Crystal & Symmetry & System & Theory & Result & measured \\
\hline
orthorhombic silicon disulfide & Ibam & - & HSE06 & theoretical direct band gap 4.21 eV & - \\
RbCdBr$_3$ (rubidium cadmium bromide) & I4/mcm & - & HSE06 & theoretical direct band gap 2.60 eV & - \\
XeO$_2$F$_2$ & Cmcm & - & HSE06 & theoretical direct band gap 4.34 eV & - \\
CaHg$_2$B$_6$O$_{12}$ & C2 & - & HSE06 & theoretical direct band gap 5.12 eV; theoretical band gap including spin-orbit coupling 5.05 eV; crystallographic density D$_x$ 4.45 g/cc; formation energy ΔE$_{cp}$ relative to the most competing phases 39 meV per atom & - \\
WO$_3$ (tungsten trioxide) & P2$_1$/c & - & HSE06 & theoretical direct band gap 3.09 eV & WO3 (monoclinic, P21/c): band gap 2.8 eV \\
PtF$_2$ (platinum difluoride) & P4$_2$/mnm & - & HSE06 & theoretical direct band gap 3.62 eV & - \\
NbICl4 & I4 & - & HSE06 & theoretical direct band gap 3.42 eV & - \\
RbTe$_4$ & P2$_1$/c & - & HSE06 & theoretical direct band gap 0.80 eV; theoretical band gap including spin-orbit coupling 0.65 eV & - \\
RbAc2CuSeS3 & Ama2 & no spin & r2SCAN & theoretical direct band gap 1.80 eV & - \\
Li$_4$Zn$_2$Te$_3$Se & Fmm2 & - & HSE06 & theoretical direct band gap 2.08 eV; crystallographic density D$_x$ 4.35 g/cc & - \\
TiOCl & Pmmn & - & r2SCAN & theoretical direct band gap 0.55 eV & band gap 1.8 eV \\
NaH$_3$S$_2$ & C2/m & - & HSE06 & theoretical direct band gap 4.55 eV & - \\